Calculations on the reaction O-TaCl4* + BEt3 → O-TaEtCl3* + BEt2Cl (ligand swap with a co-reactant; following O-H* + TaCl5 → O-TaCl4* + HCl; the grafted Ta is bonded to one O and one OH of the surface) on α-cristobalite SiO2(101) with 4.9 single silanols per nm² (1.63 nm² cell) with HSE06-D3(BJ)//r2SCAN+rVV10 (remark: not checked against measurements) yield a reactant adsorption energy (negative if bound) of -0.61 eV, a reaction energy ΔE, separated reactants → separated products of 0.42 eV, an energy change from the separated reactants to the separated products, at the energetically preferred site found of 0.30 eV, an E_rxn with the gaseous product still adsorbed, relative to the separated reactants of -0.08 eV and a desorption energy E_des (gaseous product) of 0.50 eV. Calculations on the etch step (*Ge)(*GeH)2GeF + HCl(g) → (*Ge)(*GeH)GeClF + *GeH2 (HCl breaking the Ge-Ge chain bond) on Ge(110) with a monolayer of H (one on each outermost Ge atom) (1.36 nm² cell) with HSE06-D3(BJ)//r2SCAN+rVV10 (remark: not checked against measurements) yield an E_ads of the reactant (negative if bound) of -0.34 eV and an E(product) − E(separated reactants) of 0.35 eV. With ωB97M-V//r2SCAN+rVV10, we obtain for the reaction SiH4(g) → SiH3* + H* (dissociative adsorption) at the two atoms of one dimer (bare Ge and bare Ge) on H-terminated Si(001)-(2×1) except at the reaction site (2.36 nm² cell) (remark: not checked against measurements) a reactant adsorption energy (negative if bound) of -0.37 eV and an energy of the product relative to the separated reactants of -1.92 eV. Calculations on the reaction GeH4(g) + Cl* → H* + GeH3Cl(g) (exchange with a surface group; the two bonds swap partners) at a surface Si atom on Si(001)-(2×1)-Cl surface with the in-plane lattice strained +1.5% from its unstrained value (2.44 nm² cell) with RPBE//r2SCAN+rVV10 (remark: not checked against measurements) yield a reactant adsorption energy (negative if bound) of 0.09 eV, a reaction energy ΔE, separated reactants → separated products of 0.06 eV, an E_rxn with the gaseous product still adsorbed, relative to the separated reactants of 0.93 eV and a desorption energy E_des (gaseous product) of -0.87 eV. With RPBE//r2SCAN+rVV10, we obtain for the reaction SiHCl3(g) → SiCl3* + H* (dissociative adsorption) at two neighbouring top atoms (bare C and bare C) on otherwise H-covered 4H-SiC(000-1) (0.98 nm² cell) (remark: not checked against measurements) a reactant adsorption energy (negative if bound) of 0.17 eV and an energy of the product relative to the separated reactants of -3.22 eV. Calculations on the ligand transfer F* + AlCl(CH3)2 → CH3* + AlFCl(CH3), which hands CH3 to a top Al atom (originally bonded to 2 O and 2 F) on amorphous Al2O3 with 7.2 F per nm² (1.11 nm² cell) with ωB97M-V//r2SCAN+rVV10 (remark: not checked against measurements; one patch of a glass that a learned potential made; the surface is metastable, as it has a lower form) yield a reactant adsorption energy before reaction (negative means binding) of -1.95 eV, an overall reaction energy, separated reactants to separated products of -0.14 eV, an energy change from the separated reactants to the products as adsorbed, desorption not included of -1.43 eV and a desorption energy of the product molecule of 1.30 eV. Calculations on the etch step (*N)2(*NH)SiF + HF(g) → (*N)2SiF2 + *NH2 (HF breaking the Si-N back bond (to *NH)) on a-Si3N4 (NH2 areal density = 4.3 nm⁻², NH areal density = 4.3 nm⁻²) (at the Si that starts bonded to F at 1.61, N at 1.70, N at 1.78 and N at 1.82 Å, whose 1.70 Å bond breaks, 1.16 nm² cell) with r2SCAN+rVV10 (remark: not checked against measurements; one patch of a glass that a learned potential made; one site of one small amorphous model; the surface is metastable, as it has a lower form) yield an E_ads of the reactant (negative if bound) of -0.62 eV. With RPBE//r2SCAN+rVV10, we obtain for the reaction SiH4(g) + H* → SiH3* + H2(g) (exchange with a surface group; the molecule's H atom bonds to the surface group's H atom, and the rest of the molecule stays on the surface) at a surface Al atom on AlN(0001) with adsorbed H (H on three top atoms in four, 1.00 nm² cell) (remark: not checked against measurements) a reactant adsorption energy (negative if bound) of -0.32 eV, a reaction energy ΔE, separated reactants → separated products of -0.01 eV, an E_rxn with the gaseous product still adsorbed, relative to the separated reactants of -0.14 eV and a desorption energy E_des (gaseous product) of 0.13 eV.